Simulation summary

[PBEsol] Zr4C3N [Pm-3m]: a-axis lattice constant = 4.641 Å
[PBEsol] rutile iridium oxide, Ga_Ir, on 1 of 8 sublattice sites: a-axis lattice constant = 4.485 Å, c lattice constant = 3.145 Å, average bond length at the dopant site (6 nearest neighbors) = 1.972 Å, relative change in volume per atom = -0.594 %
[PBEsol] Ag2NiSn [P4/nmm]: a-axis lattice constant = 4.156 Å, c lattice constant = 7.479 Å, density = 10.11 g/cm^3, mean NN distance = 2.698 Å, min. internuclear distance = 2.600 Å
[PBE+D3(BJ)] hafnium diselenide (HfSe2) [P-3m1], at a (0001) biaxial strain of -1.5%: a-axis lattice constant = 3.660 Å, c lattice constant = 6.117 Å [expt.: unstrained HfSe2 (CdI2 type, P-3m1): a = 3.748 Å]